At the RPBE//rev-vdW-DF2 level, *Mo(NH3)(CO)4 → *Mo(CO)4 + *NH3 on β-Mo2N(001) (Mo/N-terminated) (remark: this method puts whole depositions too far uphill; a bond is so stretched that an adsorbate may be little more than its pieces; a ligand is bound by another atom than usual; the program warned about an electronic state) shows a ΔE_rxn (species adsorbed separately) of 0.36 eV.
At the rev-vdW-DF2//r2SCAN+rVV10 level, the reaction Ge(acac)3* + Hacac(g) → Ge(acac)4* + H* (on O) at a top Ge atom (originally bonded to 5 O) on pristine rutile GeO2(110) (1.43 nm² cell) (remark: not checked against measurements; crowded by its periodic images; sensitive to the slab's thickness) shows a ΔE of ligand uptake of -0.06 eV.
According to ωB97M-V/SMD//B3LYP-D4 with 12 explicit outer waters, the aqueous equilibrium [La(C2H7O7P2)(H2O)7]²⁺ ⇌ [La(C2H6O7P2)(H2O)6]⁺ + H2O + H⁺ (ligand, in any protonation state: 1-hydroxyethane-1,1-diphosphonate) (remark: this method missed its lab check; the method's mean absolute error on like measurements is 1.6 log units) has a pKa (25 °C) of -3.5 and a standard reaction free energy ΔG° at 25 °C of -20.1 kJ mol⁻¹.
According to LAK ΔSCF on r2SCAN geometries, a Ga atom (with a share of the trapped electrons; neighbours O at 1.85, 1.91 and 1.97 Å; nearest metal Zn at 2.51 Å; 4.21 Å from the defect) at interstitial H (charge -1; as a hydroxyl; nearest metals Ga at 2.4 Å, Ga at 2.6 Å, Zn at 2.6 Å, Ga at 2.7 Å and Zn at 2.9 Å) in amorphous Ga-Zn-O with Ga:Zn = 5:1 (remark: not checked against measurements; a learned potential made the glass; metals trap two of the electrons; includes a lasting rearrangement of the glass; without the cell's charged background, about 0.2 eV higher per unit of positive charge) has a ΔBE(Ga 2p) relative to the Ga mean in the defect-free film of -0.19 eV.
According to r2SCAN+rVV10, Si(100) slab with F surface coverage of 13.5 atoms per square nanometre, built from the bare p(2×2) surface with buckled dimers (1.18 nm² cell) (remark: a rebuilt layer, which a real surface needn't reach; this method missed its lab check on level shifts) has a shift of the vacuum level from the unmodified surface, relative to the potential deep in the slab of 1.07 eV.
According to rev-vdW-DF2, an ordered monolayer of the carboxylic acid C7HF5O2 (R-COOH → RCOO* + ½ H2, R = pentafluorophenyl) on clean NiAl(110) surface (3.46 molecules per nm², 2 per cell) (remark: this kind of calculation missed its lab check) has a monolayer thickness (top atom of the uncoated surface to top atom of the molecules, excluding H) of 8.2 Å.
At the r2SCAN on HSE06 geometries level, the v_Si–P_Si complex in hafnon (HfSiO4) (charge 0, spin 1/2, about C1 symmetry, nucleus: Si with 4 O at 1.62 to 1.63 Å, 2.9 Å from the atom with the most spin) shows a net unpaired spin inside the atomic Voronoi polyhedron of 0.000 electrons.
At the DFT (r2SCAN) level, an O atom (bonded to 1 In and 3 Zn; 3.89 Å from the defect) at an O vacancy (charge 0; the missing O was bonded to 1 In, 1 Ga and 1 Zn; nearest metals Ga at 1.7 Å, Zn at 1.7 Å, In at 2.2 Å, In at 3.0 Å and Zn at 3.3 Å) in amorphous In-Ga-Zn-O (In:Ga:Zn = 2:1:3) (remark: not checked against measurements; a learned potential made the glass; with the core hole its sign may differ) shows an initial-state O 1s core-level binding energy shift relative to the O average in the defect-free film of 0.12 eV and an O 1s BE shift (initial state only, same atom, defective minus pristine) of 0.06 eV.
According to r2SCAN+rVV10, the band of the Hf-H stretch of HfH bonded to two Cl and two O (one mode per cell) at the reacting site after the step O-HfCl3* + H2 → O-HfHCl2* + HCl (earlier: HfCl4 binds at O-H and loses Cl as HCl) on α-cristobalite SiO2(101) with 4.9 single silanols per nm² (1.6 nm² cell) (remark: the product may have lower forms) has an avg. bond length (stretching bonds) of 1.843 Å and a longitudinal Cartesian force constant between the bonded atoms of 10.5 eV/Å².
According to rev-vdW-DF2//r2SCAN+rVV10, the reaction OH(surface) + 1/2 Br2(g) → Br(surface) + 1/2 O2(g) + 1/2 H2(g) on GaN(10-10), with one OH on each top Ga and one H on each top N, after replacing 4.1 OH per nm² by Br (0.99 nm² cell) (remark: not checked against measurements) has a mean reaction energy between zero coverage and this coverage of 1.47 eV.
At the HISS level, C_O in monoclinic ZrO2 (on the O site with 3 Zr neighbours at a mean 2.09 Å, net spin 1 μB at charge +1 and 0 μB at charge 0, in a metastable form at charge 0) (remark: one charge is never the lowest (negative U); such values missed their lab check) shows a vertical transition energy for radiative electron capture, initial charge state +1 of 0.88 eV and a vertical optical transition energy for electron ionization at q = 0 of 3.12 eV.
At the DFT (r2SCAN) level, the substitutional Al-S pair (both on Ru sites) in Ru (space group No. 194) (96-site supercell, 3.63 Å apart, on lattice sites 3.79 Å apart, sharing 2 host neighbours) (remark: this method missed its lab check on indium's pairs in Cu and Ag; the interaction reaches far, so further shells and periodic images may matter) shows an E_bind (> 0 attractive, < 0 repulsive) of 0.026 eV.
At the HSE06 (relaxed in HSE06) level, the O-site Cl dopant in a-InGaZnO4 (270 K/ps quench) (remark: a learned potential made the glass; not checked against measurements) shows a site-to-site standard deviation of the oxygen vacancy filling energy (from ½Cl2, charge 0 → +1, EF at the conduction band minimum) of 0.59 eV and a site-to-site standard deviation of the oxygen vacancy filling energy (from ½Cl2, charge +2 → +1, EF at the conduction band minimum) of 1.12 eV.
According to rev-vdW-DF2//r2SCAN+rVV10, Ta(NMe2)5 adsorbed on bare In0.5Ga0.5As(110) (coverage 0.51 per nm², intact) (remark: the same calculation in r2SCAN+rVV10 missed its lab check; the alloy is an ordered stand-in) has an adsorption energy (negative if bound) of -0.92 eV.
At the r2SCAN with semicore states level, an O atom (bonded to 1 In and 3 Zn at 1.88 to 2.18 Å) in amorphous In-Ga-Zn-O (In:Ga:Zn = 5:1:6) (defect-free, quenched sample 5) (remark: such values missed their lab check; a learned potential made the glass) shows a ¹⁷O quadrupolar coupling constant C_Q of 1.53 MHz.
At the transition-state theory on RPBE with r2SCAN+rVV10's prefactor level, a single Zr adatom at an A step (with a square microfacet) of Ir(111) (remark: the same calculation in r2SCAN+rVV10 missed its lab check on barriers) shows an edge-diffusion jump rate per path along the base of the step at 25 °C of 380 s⁻¹, an edge-diffusion jump rate per path along the base of the step at 100 °C of 38000 s⁻¹, an edge-diffusion jump rate per path along the base of the step at 250 °C of 7.2e+06 s⁻¹ and an edge-diffusion jump rate per path along the base of the step at 400 °C of 1.3e+08 s⁻¹.